compound & space group & system & theory & remark & result \\
\hline
Ti$_5$Pt$_4$NiGe$_5$ (titanium platinum nickel germanide) & Cm & neutral Ge vacancy (V$_{\mathrm{Ge}}$) (site 2 of 5), 45 atoms per supercell, pure elements as reference & SCAN+rVV10 & doubtful: it includes the strain energy of another functional's geometry & E$_f$ 4.80 eV \\
Hf-In compound Hf$_2$In$_5$ & P4/mbm & (100) face, 5.1 Å thin film & DFT-PBEsol & - & electron work function 4.24 eV \\
WC-type ZrSe & - & - & PET-OMAD-S (machine-learned potential) & - & atomic volume 19.4 Å^3/atom \\
Y-Au-Zn compound Y$_3$Au$_2$Zn & P4/mmm & - & DFT (r2SCAN) & - & atomic volume 22.9 Å^3/atom \\
CsPdBr$_3$ (cesium palladium bromide) & C2/m & (010) face, 10.7 Å thin film & HSE12+SOC & - & conduction band minimum below the vacuum level 4.11 eV \\
InGa$_2$PSb$_2$ & Cm & - & PET-OMAD-S (machine-learned potential) & - & lowest zone-centre optic mode frequency (negative when imaginary) 44.01 1/cm \\
L21 Co$_2$FeAl & - & Ag incorporated on the Co sublattice (Ag$_{\mathrm{Co}}$), 25% Ag-doped & DFT (LDA) & - & N(E) within ~0.4 eV of E$_F$ 0.866 states/eV per atom; spin polarization near E$_F$ -52.43 %; net μ$_{spin}$ per cell 8.831 μB; maximum atom-resolved spin moment 2.601 μB \\
α-Mg$_2$C$_3$ & - & - & AM05 & - & G$_{VRH}$ 45.42 GPa; polycrystalline Young's modulus (Hill) 117.1 GPa; polycrystalline Poisson's ratio ν (Hill average) 0.289; polycrystalline longitudinal elastic wave velocity v$_l$ 8.267 km s⁻¹; S-wave velocity of the polycrystalline material 4.501 km s⁻¹; Debye temperature (elastic) 643.4 K \\
Y-Ir-Ga compound Y$_2$IrGa & P4/mmm & neutral Ir vacancy (V$_{\mathrm{Ir}}$), 32 atoms per supercell, pure elements as reference & PET-MAD-S 1.6 (machine-learned potential) & - & E$_f$ 1.29 eV \\
Mn2Pd6Ag & C2/m & (100) surface, 8.2 Å film & hybrid DFT (HSE06) & not the ground state & computed energy band gap 0.00 eV \\
Mo-Pt compound MoPt$_3$ & Pmmm & (110) face, 9.0 Å thin film & HSEsol & - & electron work function 5.52 eV \\
NbFePd14 & P4/mmm, #123 & neutral Fe-on-Pd antisite (site 4 of 5), simulation box of 32 atoms & DFT (r2SCAN) & - & average outward breathing displacement of the defect's nearest neighbours -0.026 angstrom; largest host-atom relaxation distance 0.060 angstrom \\